TiNbMoCu (F-43m), -1% biaxial strain in the (001) plane
functional: DFT-r2SCAN
lowest ω_opt(Γ) (< 0 if imaginary): 169.8 cm⁻¹

N (P4_2/mnm), at 1 GPa
functional: PBEsol+D3(BJ)
lowest ω_opt(Γ) (< 0 if imaginary): 46.91 cm⁻¹

Cu2InGaSe4 (I-4), +2% uniaxial strain along [110], other dimensions held
functional: SevenNet-0 (machine-learned potential)
lowest ω_opt(Γ) (< 0 if imaginary): 49.77 cm⁻¹

NbV4W (F-43m)
functional: DFT-PBEsol
lowest ω_opt(Γ) (< 0 if imaginary): 163.8 cm⁻¹

PbTe2 (I4/mcm), +2.25% shear strain between [110] and [001]
functional: SevenNet-0 (machine-learned potential)
lowest ω_opt(Γ) (< 0 if imaginary): -26.33 cm⁻¹

AuAlSe2 (I-42d)
functional: SevenNet-l3i5 (machine-learned potential)
lowest ω_opt(Γ) (< 0 if imaginary): -35.48 cm⁻¹

FeGa2Si (P6_3/mmc), on the lattice of FeAl2Si
functional: DFT-r2SCAN
lowest ω_opt(Γ) (< 0 if imaginary): 97.44 cm⁻¹

Ni2Cu3 (P-3m1)
functional: DFT-r2SCAN
lowest ω_opt(Γ) (< 0 if imaginary): 86.36 cm⁻¹

LiCuInAlTe4 (I-4), +3% uniaxial strain along [110]
functional: DFT-PBEsol
lowest ω_opt(Γ) (< 0 if imaginary): 47.20 cm⁻¹

Co3Ge (Pm-3m)
functional: HSE12s
lowest ω_opt(Γ) (< 0 if imaginary): 164.1 cm⁻¹

AuS2Cl (C222_1)
functional: r2SCAN+D3(BJ)
lowest ω_opt(Γ) (< 0 if imaginary): 48.88 cm⁻¹

MoAl (Cmcm)
functional: HISS
lowest ω_opt(Γ) (< 0 if imaginary): -40.53 cm⁻¹

CuZnHgBTe4 (I-4)
functional: MACE-MPA-0 (machine-learned potential)
lowest ω_opt(Γ) (< 0 if imaginary): 35.83 cm⁻¹

Ir6Zn3Al2Ga (Immm), +3.6% shear strain between [001] and [010]
functional: DFT-PBEsol
lowest ω_opt(Γ) (< 0 if imaginary): 80.53 cm⁻¹

Ag5BiF8 (C2/m), on the lattice of Ag5InF8
functional: PET-MAD-S 1.6 (machine-learned potential)
lowest ω_opt(Γ) (< 0 if imaginary): -63.73 cm⁻¹

Ga4Al3PAs6 (R3m), -3% uniaxial strain along [0001]
functional: DFT-PBEsol
lowest ω_opt(Γ) (< 0 if imaginary): 36.11 cm⁻¹

IrNiCuAl (F-43m)
functional: DFT-PBEsol
lowest ω_opt(Γ) (< 0 if imaginary): 169.6 cm⁻¹

Ba4GeP (P4/mmm)
functional: PET-MAD-S 1.6 (machine-learned potential)
lowest ω_opt(Γ) (< 0 if imaginary): 40.13 cm⁻¹

Cd2Hg2ZnSe5 (R3m), +2.4% biaxial strain in the (10-10) plane
functional: DFT-PBEsol
lowest ω_opt(Γ) (< 0 if imaginary): 20.72 cm⁻¹

InGa3P2Sb2 (R3m), +1.5% shear strain between [11-20] and [1-100]
functional: SOGGA
lowest ω_opt(Γ) (< 0 if imaginary): 24.75 cm⁻¹

RuCu2Ti (F-43m)
functional: DFT-PBEsol
lowest ω_opt(Γ) (< 0 if imaginary): 158.8 cm⁻¹

C2F4 (P21/c), at 3 GPa
functional: HSE06+D3
lowest ω_opt(Γ) (< 0 if imaginary): 75.02 cm⁻¹

Hg5S3Te2 (Imm2)
functional: DFT-r2SCAN
lowest ω_opt(Γ) (< 0 if imaginary): 13.60 cm⁻¹

BeHgMnTe3 (Imm2)
functional: DFT-HSE06
remark: not the ground state
lowest ω_opt(Γ) (< 0 if imaginary): 29.79 cm⁻¹